Sn₂ZnPbSeS₃ (Cm, No. 8); DFT-PBEsol; mean distance between the zinc site and the 6 closest atoms 2.740 Å
Pb3Sn2ZnS6 (C2/m); DFT-PBEsol; mean distance between the zinc site and the 6 closest atoms 2.638 Å
Zn₄SSeTe₂ (C2/m, No. 12); DFT (r2SCAN); mean distance between the zinc site and the 6 closest atoms 2.741 Å
Sn₂Zn₄Te₃Se₃ (C2/m, No. 12); DFT (r2SCAN) (remark: doubtful: the result may have an error that comes from the set-up or the analysis); mean distance between the zinc site and the 6 closest atoms 2.915 Å
Zn5HgO6 (C2/m); DFT (r2SCAN); mean distance between the zinc site and the 6 closest atoms 2.171 Å
Fe₂ZnSe₄ (C2/m, No. 12); DFT-PBEsol; mean distance between the zinc site and the 6 closest atoms 2.601 Å
SnZn5S2Se4 (C2/m); DFT (r2SCAN); mean distance between the zinc site and the 6 closest atoms 2.689 Å
Zn₅S₂SeTe₂ (C2/m, No. 12); DFT (r2SCAN); mean distance between the zinc site and the 6 closest atoms 2.730 Å
Zn₅SnS₃TeSe₂ (Cm, No. 8); DFT (r2SCAN); mean distance between the zinc site and the 6 closest atoms 2.918 Å
zinc pyrophosphate (P2₁/c, No. 14); DFT (r2SCAN); mean distance between the zinc site and the 6 closest atoms 2.142 Å
SnZnPb₂Te₄ (P2/m, No. 10); DFT (r2SCAN); mean distance between the zinc site and the 6 closest atoms 2.992 Å